First-principles data

DFT-PBEsol gives cubic MgPtIn (space group F-43m) a bulk modulus of 92 GPa. DFT-r2SCAN predicts that tetragonal Ru2NiAl2 (space group I4mm) has a mean density of states in a window of roughly ±0.4 eV centred on E_F of 1.000 states/eV per atom.